Simulation summary

crystal, symmetry, system, theory, result
wurtzite gallium nitride, -, (O(N) + As(N)) complex, DFT (r2SCAN), pair binding energy for As(N)^{+1} + O(N)^{+1} → (As(N)–O(N))^{+2} (positive means attraction) -0.25 eV; pair binding energy for As(N)^{0} + O(N)^{+1} → (As(N)–O(N))^{+1} (positive means attraction) 0.08 eV
monoclinic Sr4Te3S (010), #13, 2 Te termination above 2 Sr, r²SCAN+rVV10, energy of occupied surface states above the valence band maximum 0.50 eV; average surface stress (fxx + fyy)/2 (positive in tension) 0.6 N/m